Calculated properties

r2SCAN+rVV10 predicts that a wurtzite Zn0.67Mg0.33O(0001) capacitor with Zr(0001) electrodes under short-circuit boundary conditions (film thickness 8 cation layers, ordered zigzag chains of the minor cation, hcp Zr constrained to the film's in-plane lattice, one domain) (remark: not checked against measurements; an interface reacted; carriers spilled into the film in r2SCAN+rVV10, so barriers and fields reflect a pinned band edge, not the interface) has an out-of-plane zero-field polarization of the structure at the film center, relative to the layered hexagonal phase of 85.1 μC/cm² and an electric displacement at the centre of the film of 87.1 μC/cm².

r2SCAN+rVV10 gives a short-circuited Ru(0001)/Hf0.5Zr0.5O2(111)/Ru(0001) capacitor with a polar Pca2_1 film (6 cation planes thick, ordered alloy, hcp Ru strained to fit the film, abrupt single-domain model, polarization counted from cubic fluorite, with In in place of all the outermost cations and 1/2 O removed for each outermost cation at its top interface, polarized toward the top interface) (remark: not checked against measurements) an out-of-plane polarization Pz of the film's central structure, evaluated at zero field with cubic fluorite as the reference of 43.4 μC/cm², an electric displacement at the centre of the film of 46.6 μC/cm², a relative change in out-of-plane lattice spacing from bulk to film center at the same in-plane lattice of -0.1 % and a bulk value of the average out-of-plane cation–anion polar shift of 0.17 Å.

r2SCAN+rVV10 predicts that a polar Pca2_1 HfO2(001) slab between the Ti faces of two TiN(111) electrodes shorted together (8 cation planes thick, rock-salt TiN strained to fit the film, abrupt single-domain model, polarization counted from cubic fluorite, with 1 O removed for each outermost cation at its top interface, polarized away from the top interface) (remark: not checked against measurements) has an out-of-plane polarization Pz of the film's central structure, evaluated at zero field with cubic fluorite as the reference of 53.4 μC/cm², an electric displacement at the centre of the film of 53.2 μC/cm², a relative change in out-of-plane lattice spacing from bulk to film center at the same in-plane lattice of -0.1 % and a bulk value of the average out-of-plane cation–anion polar shift of 0.29 Å.

r2SCAN+rVV10 predicts that a shorted capacitor of tetragonal (P4mm) PbZr0.5Ti0.5O3 (001) between O-ended IrO2(101) electrodes (11 cation planes thick, ending in PbO, ordered alloy, rutile IrO2 strained to fit the film, single domain) (remark: not checked against measurements; the electrode is strained by up to 5.9%; an interface reacted) has an OOP polarization at E = 0 for the atomic configuration at the center of the film of 80.1 μC/cm², an electric displacement at the centre of the film of 78.9 μC/cm² and a relative change in out-of-plane lattice spacing from bulk to film center at the same in-plane lattice of -0.5 %.

r2SCAN+rVV10 predicts that a shorted capacitor of tetragonal (P4mm) PbTiO3 (001) between SrO-ended SrRuO3(001) electrodes (17 cation planes thick, ending in TiO2, cubic perovskite SrRuO3 strained to fit the film, abrupt single-domain model, with Nb in place of all the outermost cations at its top interface, polarized away from the top interface, reached by spontaneous reversal from the opposite polarity) (remark: not checked against measurements; carriers spilled into the film in r2SCAN+rVV10, so barriers and fields reflect a pinned band edge, not the interface) has an OOP polarization at E = 0 for the atomic configuration at the center of the film of 82.1 μC/cm².

r2SCAN+rVV10 predicts that a polar Pca2_1 Hf0.5Zr0.5O2(001) slab between the Ti faces of two TiN(111) electrodes shorted together (8 cation planes thick, ordered alloy, rock-salt TiN strained to fit the film, single domain, polarization counted from cubic fluorite, with Al in place of all the outermost cations and 1/2 O removed for each outermost cation at its top interface, polarized away from the top interface) (remark: not checked against measurements; the film became distorted at an interface) has an out-of-plane polarization Pz of the film's central structure, evaluated at zero field with cubic fluorite as the reference of 42.9 μC/cm², an electric displacement at the centre of the film of 39.9 μC/cm², a relative change in out-of-plane lattice spacing from bulk to film center at the same in-plane lattice of 0.4 % and a bulk value of the average out-of-plane cation–anion polar shift of 0.29 Å.